Simulation summary

[r2SCAN] a-Al0.64La0.28Nb0.08O1.58 (remark: a learned potential made the glass): static dielectric constant = 13.6
[r2SCAN with HSE06's shift] a-Nb0.5Si0.5O2.25 (remark: a learned potential made the glass): theoretical Tauc gap = 4.53 eV, refractive index at 633 nm = 1.764
[r2SCAN] a-Si0.95Al0.05O1.975 (remark: a learned potential made the glass): formation energy = -2.914 eV/atom
[r2SCAN with HSE06's shift] a-Ge31S21Se48 (remark: a learned potential made the glass; this method failed a lab check: Tauc gap, between like materials): theoretical Tauc gap = 1.68 eV
[r2SCAN+rVV10] amorphous Al59Zr26Hf10Y5 oxide (remark: a learned potential made the glass): density = 4.734 g/cm³, Young's modulus = 146 GPa, mean coordination of the cations = 5.39, mean bond length = 1.981 Å, formation energy = -3.42 eV/atom
[r2SCAN with HSE06's shift] a-Ag18S32Se50 (remark: a learned potential made the glass; this method failed a lab check: Tauc gap, between like materials): theoretical Tauc gap = 0.883 eV
[r2SCAN+rVV10] a-Y0.88Ta0.12O1.62 (remark: a learned potential made the glass): density = 5.605 g/cm³, Young's modulus = 110 GPa, mean coordination of the cations = 6.25, mean bond length = 2.258 Å, formation energy = -3.74 eV/atom
[r2SCAN with HSE06's shift] amorphous In72Zn19W9 oxide (remark: a learned potential made the glass): theoretical Tauc gap = 2.64 eV, refractive index at 633 nm = 2.112
[r2SCAN] a-Zn0.57In0.25Ga0.18O1.215 (remark: a learned potential made the glass): static dielectric constant = 14.3
[r2SCAN+rVV10] a-Hf0.5Si0.34Zr0.16O2 (remark: a learned potential made the glass): density = 6.252 g/cm³, Young's modulus = 106 GPa, mean coordination of the cations = 5.42, mean bond length = 1.986 Å, formation energy = -3.42 eV/atom
[r2SCAN with HSE06's shift] a-Hf0.54Y0.35Al0.11O1.77 (remark: a learned potential made the glass): theoretical Tauc gap = 5.49 eV, refractive index at 633 nm = 2.030
[r2SCAN+rVV10] a-Zn0.79Ga0.21O1.105 (remark: a learned potential made the glass): density = 5.327 g/cm³, Young's modulus = 83.9 GPa, mean coordination of the cations = 4.13, mean bond length = 1.957 Å, formation energy = -1.64 eV/atom